First-principles data

According to DFT-HSE06, the (11-20) surface of Cd5SSe3Te in R3m (6.5 Å film) has an electron affinity χ of 3.8 eV.
At the DFT-PBEsol level, the (110) surface of In2SbBi in I-42d (9.4 Å film) shows an electron affinity χ of 3.9 eV.
At the N12 level, S_Te[0] in a sheet of Ga2STe (32-atom cell) (remark: doubtful) shows an electron affinity χ of 4.0 eV.
According to DFT-HSE06, the LaSSeTl(11-20) surface in R3m (4.3 Å film) has an electron affinity χ of 2.2 eV.
According to DFT-r2SCAN, the LiNaSe2Zn(010) surface in C2/m (8.1 Å film) has an electron affinity χ of 2.7 eV.
At the HISS level, the F6Li2Zr(10-11) surface in P-31m (6.3 Å film) shows an electron affinity χ of 2.2 eV.
According to DFT-HSE06, the LaOPZn(100) surface in P4/nmm (10.0 Å film) has an electron affinity χ of 2.5 eV.
According to r2SCAN+D4, the Cd5S3Se2(100) surface in Imm2 (8.4 Å film) has an electron affinity χ of 4.2 eV.
At the DFT-HSE06 level, the Mg2STe(110) surface in I-42d (8.6 Å film) shows an electron affinity χ of 2.9 eV.
According to rev-vdW-DF2, a sheet of RhSeI in P21/m (1 layer) has an electron affinity χ of 4.4 eV.
According to r2SCAN+D3(BJ), the As4GeSnZn2(100) surface in I-4 (14.4 Å film) has an electron affinity χ of 4.6 eV.
At the vdW-DF-C09 level, a two-dimensional structure of I2S2Ti in P-1 (2 layers) shows an electron affinity χ of 5.1 eV.
According to DFT-PBEsol, the O4WZn2(001) surface in C2/c (10.8 Å film) (remark: doubtful: the cells may differ in a second way, such as a distortion that only some of them made, so their differences needn't come from the stated change) has an electron affinity χ of 3.6 eV.
At the DFT-PBEsol level, the InPoRb(001) surface in Cmcm (13.8 Å film) shows an electron affinity χ of 3.0 eV.
According to optB86b-vdW, the GeLi2PbSe4(100) surface in I-42m (10.3 Å film) has an electron affinity χ of 4.4 eV.
At the DFT-r2SCAN level, the InSe3Y(11-20) surface in R3c (14.1 Å film) shows an electron affinity χ of 4.8 eV.